1. V$_2$Re$_7$ [P$\bar{3}$m1, trigonal]: TM N(E) within ~0.2 eV of E$_F$ 0.800 states/eV per atom